First-principles data

PBEsol predicts that Si: silicon with 3 As added and 2 Si removed, in charge state +2, structure dbb80f has a relative energy (starting structure = 0) of -0.79 eV.